Calculations on a Co atom (bonded to 7 C) of intact adsorbed CoCp(CO)2 on Mo(110), with half a layer of O in threefold hollows (2×1) (coverage 0.89 per nm²) with r²SCAN+rVV10 yield a shortest bond length Co-C of 1.78 Å, a longest bond length Co-C of 2.09 Å and a height above the adsorbate-free surface's top heavy atom of 1.5 Å.
Calculations on a Co atom (in a molecule with no bond to the surface; bonded to 5 C and Co; one of 2 alike) of intact adsorbed dicobalt hexacarbonyl tert-butylacetylene on amorphous SiO₂ surface at a coverage of 4.1 OH per nm² (surface coverage 0.69 nm⁻²) with r²SCAN+rVV10 (remark: one small patch, and a learned potential made the glass; the surface is metastable, as it has a lower form) yield a shortest bond length Co-C of 1.75 Å, a longest bond length Co-C of 1.95 Å, a bond length Co-Co of 2.45 Å and a height above the adsorbate-free surface's top heavy atom of 0.3 Å.
Calculations on a Co atom (in C6H5CoO; bonded to 6 C, and to 2 Ir of the surface) of reacted CoCp(CO)2 (split into C6H5CoO (on Ir) and CO (on Ir)) on Ir(111) with a quarter monolayer of O adsorbed at fcc hollows in a (2×2) pattern (surface coverage 0.98 nm⁻²) with r²SCAN+rVV10 (remark: other products may be lower) yield a shortest bond length Co-C of 1.80 Å, a longest bond length Co-C of 2.09 Å, a bond length Co-Ir (to the surface) of 2.52 Å and a height above the adsorbate-free surface's top heavy atom of 1.0 Å.
With r²SCAN+rVV10, we obtain for a Co atom (bonded to 10 C) of intact adsorbed CoCp2 on (2×2)-O_hcp/Ru(0001) at θ_O = 0.25 (surface coverage 0.99 nm⁻²) a shortest bond length Co-C of 2.02 Å, a longest bond length Co-C of 2.13 Å and a height above the adsorbate-free surface's top heavy atom of 3.0 Å.
With r²SCAN+rVV10, we obtain for a Co atom (bonded to 4 C, and to 2 Si and 2 Ni of the surface) of intact adsorbed CoCp(CO)2 on clean NiSi(010) surface (indexed in Pnma with b as the shortest axis) (surface coverage 0.89 nm⁻²) (remark: the thin slab distorts; the surface is metastable, as it has a lower form; partly dissociated, with a bond stretched by over 18%; a bond of the surface opens) a shortest bond length Co-C of 1.83 Å, a longest bond length Co-C of 2.14 Å, a shortest bond length Co-Si (to the surface) of 2.25 Å, a longest bond length Co-Si (to the surface) of 2.44 Å, a shortest bond length Co-Ni (to the surface) of 2.44 Å and a longest bond length Co-Ni (to the surface) of 2.70 Å.
Calculations on a Co atom (bonded to 7 C, and to 2 Al of the surface) of intact adsorbed CoCp(CO)2 on bare RuAl(110) (coverage 1.00 per nm²) with r²SCAN+rVV10 yield a shortest bond length Co-C of 1.98 Å, a longest bond length Co-C of 2.14 Å, a shortest bond length Co-Al (to the surface) of 2.54 Å, a longest bond length Co-Al (to the surface) of 2.58 Å and a height above the adsorbate-free surface's top heavy atom of 2.0 Å.